| Formula | Space group | System | Method | Remark | Result | experiment |
|---|---|---|---|---|---|---|
| Cu4Co4Ru | No. 139 | - | hybrid DFT (HSE06) | - | net moment 1.14 μB/atom | - |
| CuO | No. 87 | neutral H interstitial, 32-atom host supercell | r2SCAN-L | - | density of states within about 0.4 eV of the Fermi level 0.538 states/eV per atom | - |
| SnPdSe3 | No. 11 | nanosheet, 2 layers thick | optB88-vdW | - | cleavage energy 0.41 J/m2 | - |
| GeS2 | No. 43 | Zn replacing Ge (site 1 of 2), 1 of 12 replaced | DD-RSH-CAM | - | computed widest gap near the Fermi level 3.744 eV; computed gap between filled and empty levels 3.744 eV | undoped GeS2 (phase not stated): band gap 3.4 eV |
| (010) CdLiCsO2 surface | No. 2 | 22.5 Å thick layer | DFT (PBEsol) | - | computed smallest direct gap 1.433 eV | - |
| (110) Nb8Ge surface | No. 69 | 8.3 Å thick layer | MS-B86bl | - | work function 3.69 eV | - |
| Co2TiP2 | No. 164 | Fe replacing Co, x_Fe = 25% | WC | - | density of states within about 0.4 eV of the Fermi level 0.799 states/eV per atom | - |
| CoNi2 | - | (0001) film, about 12 Å thick ({111} on the underlying cubic axes), with Pt for the outermost Ni | MVS | - | net moment 0.94 μB/atom | - |
| (110) Al2Ag2Y surface | No. 129 | 8.5 Å thick layer | hybrid DFT (HSE06) | - | computed band gap 0.00 eV | - |
| YNaK2I6 | No. 146 | - | DFT (r2SCAN) | - | computed widest gap near the Fermi level 3.891 eV; computed gap between filled and empty levels 3.891 eV | - |
| Y2Co3Ge | R-3m | - | DFT (PBEsol) | doubtful: the cells may be in different spin or electronic states, so their differences needn't come from the stated change | density of states within about 0.4 eV of the Fermi level 1.105 states/eV per atom | - |
| (100) K2SbBr5 surface | No. 5 | 11.8 Å thick layer | DFT (LDA) | - | electron affinity 4.02 eV | - |
| Ba2Cu2O3 | C2/m | (100) surface, 12.9 Å film | SG4 | - | ionization energy 3.33 eV | - |
| (11-20) CuS2 surface | No. 166 | 12.7 Å thick layer | SOGGA | - | work function 5.00 eV | - |
| Mn2NbS6 | No. 12 | nanosheet, layer number N = 1 | HSE06+D3(BJ) | doubtful: the cells may be in different spin or electronic states, so their differences needn't come from the stated change | net moment 0.71 μB/atom | - |
| GdCu2Si2 | I4/mmm | (100) surface, 7.9 Å film | DFT (PBEsol) | doubtful | density of states within about 0.2 eV of the Fermi level 0.564 states/eV per atom | - |
| hexagonal YGaO3 | P63cm | Hg substituting for Ga, 1 in 6 | hybrid DFT (HSE06) | - | computed widest gap near the Fermi level 2.849 eV; computed gap between filled and empty levels 1.269 eV; net spin moment of the cell 1 μB; largest spin moment on one atom 0.198 μB | - |
| (010) CdMg2O3 surface | No. 9 | 15.1 Å thick layer | hybrid DFT (HSE06) | - | mean distance to the nearest neighbour 1.977 Å; distance between the film's outermost nuclei 13.31 Å; shortest distance between two atoms 1.861 Å | - |
| AlZn3ScO6 | No. 160 | - | evGW@r2SCAN | - | computed widest gap near the Fermi level 5.069 eV; computed gap between filled and empty levels 5.069 eV | - |
| Ni4Pd3Pt | No. 139 | - | PET-OMat-S (machine-learned potential) | - | bulk modulus 185 GPa | - |
| (11-20) Ni2Co3Fe surface | No. 156 | 4.9 Å thick layer | DFT (PBEsol) | - | density of states within about 0.2 eV of the Fermi level 1.293 states/eV per atom; spin polarisation near the Fermi level -71.65 %; largest spin moment on one atom 2.921 μB | - |
| (100) BiMgRb surface | No. 129 | 12.4 Å thick layer | DFT (LDA) | - | ionization energy 3.60 eV | - |
| TiSe2 | No. 194 | nanosheet, 3 layers thick | LDA+SOC | - | density of states within about 0.2 eV of the Fermi level 0.428 states/eV per atom | - |
| MoW2VSi8 | No. 123 | Sb replacing Si (next to 5 Si, 4 V and 1 W), 1 of 32 replaced | rev-vdW-DF2 | doubtful: it includes the strain energy of another functional's geometry | substitution energy 2.03 eV | - |
| Ag5Au7 | No. 12 | Zn replacing Ag (next to 5 Ag and 7 Au), 1 of 15 replaced | MACE-MPA-0 (machine-learned potential) | - | substitution energy -0.25 eV | - |
| La4Si2Sb | No. 122 | Bi replacing Si, 1 of 8 replaced | DFT (PBEsol) | - | density of states within about 0.4 eV of the Fermi level 0.737 states/eV per atom | - |
| Ti8Zn | I4/mmm | (110) surface, 12.2 Å film | DFT (PBEsol) | - | work function 4.19 eV | - |
| Co2Y3 | - | film, in (0001) orientation,, t ≈ 12 Å, outermost Y atoms replaced with La | DFT (PBEsol) | - | mean distance to the nearest neighbour 2.783 Å; height between the outermost atoms 9.834 Å; distance from a replaced site to the nearest atom of the rest of the film 2.865 Å | - |
| stannite ZnCu2GeTe4 | - | Pb replacing Cu, 1 of 8 replaced | hybrid DFT (HSE06) | - | computed widest gap near the Fermi level 0.306 eV; computed gap between filled and empty levels 0.000 eV | - |
| (100) NbSiC2 surface | No. 31 | 9.5 Å thick layer | r2SCAN+D3(BJ)-ATM | - | density of states within about 0.2 eV of the Fermi level 0.265 states/eV per atom | - |
| monoclinic Ga2S3 | - | Ta replacing Ga (site 2 of 2), 1 of 12 replaced | DFT (PBEsol) | - | net spin moment of the cell 2 μB; largest spin moment on one atom 0.754 μB | - |
| (11-20) Bi2Na3K3 surface | No. 156 | 8.4 Å thick layer | DFT (PBEsol) | - | surface energy 0.30 J/m2 | - |